Computed values

[binary-encounter-Bethe (BEB) theory on Hartree-Fock orbitals with an ωB97M-V threshold] gaseous SiCl2(OMe), name: dichloro(methoxo)silicon (remark: not checked against measurements): total electron-impact ionization cross section at 10 eV = 0.173 Å², total electron-impact ionization cross section at 12 eV = 0.398 Å², total electron-impact ionization cross section at 15 eV = 1.41 Å², total electron-impact ionization cross section at 20 eV = 4.18 Å², total electron-impact ionization cross section at 30 eV = 8.35 Å², total electron-impact ionization cross section at 50 eV = 11.9 Å²
[RPBE//rev-vdW-DF2] reaction Al(acac)I2* → AlI2* + acac* on Al-terminated θ-CuAl2(001), acac: acetylacetonate (remark: an adsorbate has partly split; DFT didn't follow the whole path): activation barrier from the adsorbed reactant = 1.06 eV
[PBEsol on HSE06 geometries] wurtzite GaN in P63mc, Na on Ga's site, charge +1, spin 3/2, about C3v symmetry, nucleus: Ga with 4 N at 1.94 to 2.01 Å, 4.95 Å from the atom with the most spin (remark: the isotropic part lacks core polarization): isotropic ⁶⁹Ga hyperfine coupling a = -4.34 MHz, axial ⁶⁹Ga hyperfine coupling b (A∥ = a + 2b) = -0.13 MHz
[PBEsol + a Boltzmann size-effect model] FeB-type TiSi in #62, single-crystalline, specularity parameter p = 0, average over crystal orientations (remark: not checked against measurements; its bulk resistivity comes from a calculation that missed its lab check): thin-film resistivity at 295 K (5 nm thick) = 46.2 μΩ cm, thin-film resistivity at 295 K (10 nm thick) = 33.4 μΩ cm, thin-film resistivity at 295 K (20 nm thick) = 26.3 μΩ cm, thin-film resistivity at 295 K (50 nm thick) = 21.9 μΩ cm
[LAK] Sr3Au2 in #148, structure optimized with r2SCAN: mean Fermi velocity = 3.83 ×10⁵ m/s
[r2SCAN-D4//ωB97X-D3(BJ)] the gas-phase dissociative electron attachment e⁻ + Hf(MeCp)Me(OMe) → Hf(MeCp)Me⁻ + OCH3 (remark: not checked against measurements): thermochemical threshold energy at 0 K = 4.76 eV
[r2SCAN-D4//rev-vdW-DF2] solid-phase SiCl4, hypothetical molecular crystal, P21/c, primitive cell containing 4 f.u., structure prototype: the Ge analog (remark: the same calculation in rev-vdW-DF2 missed its lab check on differences between like compounds; melting and decomposition are ignored): log10 of the vapor pressure in Pa (-100 °C) = 0.9, log10 of the vapor pressure in Pa (-50 °C) = 3.7, log10 of the vapor pressure in Pa (0 °C) = 5.4, log10 of the vapor pressure in Pa (25 °C) = 6.0, sublimation temperature at a vapor pressure of 1 Torr = 192 K
[r2SCAN+rVV10] one Cr atom on free-standing monolayer InSe with one Se vacancy in the upper face, at its deepest site: height above the sheet's mid-plane = -0.08 Å, Bader charge of Cr = 0.50 e, Hirshfeld moment of Cr = 2.97 μB, net spin moment = 2 μB, shortest Cr-In distance = 2.64 Å, shortest Cr-Se distance = 2.67 Å
[ωB97X-D3(BJ)] gaseous C4F10⁻, doublet, much stretched, anion of: decafluorobutane: zero-point energy = 1.369 eV
[scalar-relativistic PBE0] an isolated pair of neutral Mn and Lu atoms, lowest electronic state found, relative to the separate atoms (remark: not checked against measurements): interaction energy (0.7 Å apart) = 639.8 eV, interaction energy (0.8 Å apart) = 355.8 eV, interaction energy (0.9 Å apart) = 202.7 eV, interaction energy (1 Å apart) = 118.9 eV, interaction energy (1.1 Å apart) = 71.27 eV, interaction energy (1.2 Å apart) = 43.12 eV
[PBEsol ΔSCF on HSE06 geometries] model 3 of the SiO2/Si(001) interface, O atom (bonded to 2 Si at 1.60 Å with an angle of 156°; 2.9 Å from the defect's centre; 4.6 Å into the amorphous SiO2 from the interface) at an O dangling bond (backed by one Si) with F in place of the O (charge 0; 5.4 Å into the amorphous SiO2 from the interface) in a stack (remark: atoms' shifts narrowly missed their lab check; one small model of the interface): core-level O 1s binding-energy shift (relative to the same atom without the defect) = -0.37 eV, initial-state part of the O 1s shift (relative to the same atom without the defect) = -0.49 eV, final-state (screening) part of the O 1s shift (relative to the same atom without the defect) = 0.12 eV
[r2SCAN+rVV10] Ag adatom on free-standing graphene with a divacancy, at the energy maximum along the penetration reaction coordinate (remark: the spin state depends on the k-mesh): Hirshfeld moment of Ag = 0.00 μB, net spin moment = 0 μB
[HSE06 + Boltzmann transport with a constant mean free path] SrNi2Sb2 in #139, structure optimized with r2SCAN (remark: the same calculation in r2SCAN missed its lab check): apparent carrier density from the size of the mean Hall coefficient at 295 K = 6.60 ×10²² cm⁻³, Hall mobility at 295 K per nm of mean free path = 0.657 cm²/(V s)
[r2SCAN-D4//ωB97X-D3(BJ)] the gas-phase dissociation Rh(acac)2 → Rh(acac) + acac, acac: acetylacetonato (remark: not checked against measurements; a ground state's spin is unsure): bond dissociation energy at 0 K = 4.24 eV
[GGA-PBEsol] hcp Ru, v_{Ru}-mediated W_{Ru} diffusion, path: the lowest for long-range travel (remark: a rival form or path lies close; this method missed its lab check): migration volume (positive if pressure raises the barrier) = 2.7 Å³, slope of the migration barrier with tensile biaxial strain in the (001) plane = -74 meV/%, slope of the migration barrier with tensile strain under uniaxial stress along [100] (minimum over orientations) = -62 meV/%, slope of the migration barrier with tensile strain under uniaxial stress along [100] (maximum over orientations) = 34 meV/%
[ωB97M-V//r2SCAN+rVV10] a-HfO2 (6.7 OH/nm²), reaction [C2F3O2]* + HfCl4 → Cl* + [C2F3O2]HfCl3* at a full inhibitor layer of CF3COOH (bound by CF3COOH + OH* → C2O2F3* + H2O; 4.2 per nm²), less one molecule per cell,, 1.19 nm² surface unit cell (remark: not checked against measurements; one patch of a glass that a learned potential made): reaction energy (from the separated reactants to the adsorbed products) = -0.62 eV
[HSE06-D3(BJ)//r2SCAN+rVV10] hydroxylated m-ZrO2(-111) with 4.5 × 10¹⁴ bridging OH/cm², reaction [C4H12NSi]* + Ru(EtCp)2 → EtCp* + [C4H12NSi]Ru(EtCp)* (Ru(EtCp)2 = bis(ethylcyclopentadienyl)ruthenium) at a full inhibitor layer of bis(dimethylamino)dimethylsilane (bound by SiMe2(NMe2)2 + H* → SiC4H12N* + C2H7N; 2.3 per nm²), 1.33 nm² surface unit cell (remark: not checked against measurements; from a constrained structure, not a true saddle; the reference layer relaxed to a lower form): transition-state energy (relative to the separated reactants) = 5.20 eV, activation barrier (from the adsorbed state) = 5.85 eV
[r2SCAN+rVV10//rev-vdW-DF2] 1,3-cyclohexadiene adsorbed on Ir(211), 1.82 nm² cell, chd: 1,3-cyclohexadiene (remark: not checked against measurements): mean adsorption energy per adsorbate (negative if bound) (3.8 per nm²) = -2.05 eV
[RPBE] symmetrical [1-10] tilt boundary on the (337) plane (Σ = 67) in f.c.c. copper (remark: not checked against measurements; a lower structure may exist; the work of separation may be too high; may not be converged; may depend on the cell's size): work of separation = 2.12 J/m²
[ωB97M-V//r2SCAN+rVV10] a-Al2O3 (7.2 OH/nm²), reaction [C8H17S]* + Mo(CO)6 → [C8H17S]Mo(CO)5* + CO at a full inhibitor layer of 1-octanethiol (bound by OctSH + OH* → C8H17S* + H2O; 4.5 per nm²), 1.11 nm² surface unit cell (remark: not checked against measurements; one patch of a glass that a learned potential made; the separated products may be too high; the slab has a lower form): reaction energy (from the separated reactants to the separated products) = 1.51 eV
[RPBE ΔSCF on r2SCAN+rVV10 geometries] clean NiSi(010) slab (Miller indices referred to the Pnma cell with b shortest), O atom (bonded to H and C, and to Ni of the surface) of intact adsorbed EtCOOH, coverage 0.89 × 10¹⁴ cm⁻² (remark: its lab check passed, but had no case like this; the thin slab distorts; the surface is metastable, as it has a lower form; at best metastable, as a reacted form is lower; a bond of the surface opens): core-level O 1s binding energy (from the Fermi level, calibrated to one measured line) = 532.33 eV
[optB86b-vdW on r2SCAN geometries] Ti2N in #136, silver impurity atoms dissolved, rich limits from the elemental reference phases or the onset of spontaneous vacancy formation, neglecting secondary compound phases (remark: not checked against measurements): equilibrium activation energy of diffusion as an interstitial, from its most stable site (Ti-rich) = 1.48 eV, equilibrium activation energy of diffusion as an interstitial, from its most stable site (N-rich) = 3.65 eV
[CCSD(T)//ωB97X-D3(BJ)] electron-impact fragmentation of SeBr3 gas into the cation SeBr2⁺ and the atomic anion Br⁻ (remark: not checked against measurements): thermochemical threshold energy at 0 K = 6.30 eV
[r2SCAN-D4/SMD//B3LYP-D4] the aqueous cleavage of the Si-F bond of Si(SiH3)3-F (a cluster model of silicon after a halogen's etch) by H3PO4, 3 further explicit waters, etchant at 1 mol/L, associative path (remark: this method missed its lab check; in ωB97M-V/SMD it lies below a neighboring minimum, so is no barrier from that side): Gibbs energy of the first transition state relative to the separated reactants (Si-O forms and H transfer, 25 °C) = 43.3 kJ/mol
[HSE06 on r2SCAN geometries] amorphous In-Ga oxide (In:Ga = 1:1), O atom (bonded to 3 In and 1 Ga at 2.09 to 2.32 Å), defect-free, quenched sample 2 (remark: such values missed their lab check; a learned potential made the glass): quadrupole coupling C_Q of ¹⁷O = -1.76 MHz
[HISS] beta-Si3N4 in #176, Rh_{Si} center, total magnetic moment 1 μB for q = -2 and 0 μB for q = -3, metastable configuration at q = -2 (remark: one charge is never the lowest (negative U); the spin is unsure; a lower electronic state was found; such values missed their lab check): relaxation energy (charge -2, from the geometry of charge -3) = 2.03 eV, relaxation energy (charge -3, from the geometry of charge -2) = 1.15 eV
[RPBE//rev-vdW-DF2] dissociation of adsorbed CH3CCH into CH3CC* and H* on Si-terminated CoSi2(111) (remark: a much lower path may exist): activation barrier from the adsorbed reactant = 1.65 eV, energy of the transition state relative to the gas-phase reactant = 0.14 eV
[PBE0-D3(BJ) on r2SCAN+rVV10 geometries] non-crystalline GeSe2, reaction Se-Se + HF → Se-F + H-Se of one molecule with one Se-Se bond, via the lowest-energy TS located among the bonds studied (remark: barely checked against measurements; a learned potential made the glass; probably about 0.2 eV too low, to judge by coupled cluster on molecules): activation barrier (from the molecule's lowest state beside the bond) = 1.60 eV
[HSE06 on r2SCAN geometries] a-InGaZnO4 at a low density of 4.75 g/cm³, O atom (bonded to 2 Ga and 1 Zn at 1.81 to 1.96 Å) (the lower in coupling of 2 such), pristine, quenched model 5 (remark: such values missed their lab check; a learned potential made the glass; the sign means little, as η is near 1): quadrupole coupling C_Q of ¹⁷O = 5.15 MHz
[rev-vdW-DF2] solid Ga(thf)Cl3, molecular solid, space group: P21/m, formula units per primitive cell: 2 (remark: this method missed its lab check on differences between like compounds; this functional's sublimation energies depend on the pseudopotentials): static sublimation energy (no vibrations) = 94.7 kJ/mol, sublimation enthalpy at 298 K = 89.6 kJ/mol, energy to separate the crystal into unrelaxed molecules = 104.0 kJ/mol, energy change of a free molecule on relaxing from its shape in the crystal = -9.2 kJ/mol
[GGA-PBEsol] tetragonal Hf0.5Zr0.5O2 (P42/nmc) with cation sites 6.25% occupied by Si and O sites 1.56% vacant, uncompensated, cell and ions relaxed to zero stress, single Hf15Zr15Si2O63 SQS cell (remark: not checked against measurements; the tetragonal cell is distorted, and is tetragonal only on average): shortest edge of the pseudocubic cell = 5.028 Å, middle edge of the pseudocubic cell = 5.050 Å, longest edge of the pseudocubic cell = 5.179 Å
[scalar-relativistic ωB97M-V] an isolated pair of neutral Be and Bi atoms, lowest electronic state found, spin-unrestricted (remark: unlike r2SCAN's): net number of unpaired spins (2.2 Å apart) = 1